DFT results

compound; system; theory; remark; result
the reaction Al(CH3)2Cl* → Al(CH3)2* + Cl* on Al-terminated Al3Ti(110) precovered with 6.4 I per nm²; 1.4 nm² cell; rev-vdW-DF2; "the layer has a lower arrangement that the search missed; the saddle has no imaginary mode on a rigid slab; the surface itself rearranges; counts from the reactant's rearranged layer; the top may be too high, as its layer is in a higher form than the reactant's"; "Al-Cl bond length in the transition state (breaking bond) 2.61 Å; Q_ads^TS (Bader, net) -0.15 e; ZPE correction to the forward barrier -0.01 eV"
reaction AlCpCl* → Al(Cp)* + Cl* on Al-terminated NiAl(100); -; rev-vdW-DF2; -; "Al-Cl bond length in the transition state (breaking bond) 3.10 Å; magnitude of the imaginary vibrational wavenumber at the saddle point, slab kept rigid 78 cm⁻¹; Q_ads^TS (Bader, net) -3.33 e; ZPE correction to the forward barrier -0.02 eV"
reaction Al(EtCp)Cl2* → Al(EtCp)Cl* + Cl* on Al/Ru-terminated RuAl(110); -; rev-vdW-DF2; -; "Al-Cl bond length in the transition state (breaking bond) 2.77 Å; magnitude of the imaginary vibrational wavenumber at the saddle point, slab kept rigid 97 cm⁻¹; Q_ads^TS (Bader, net) -0.44 e; ZPE correction to the forward barrier -0.02 eV"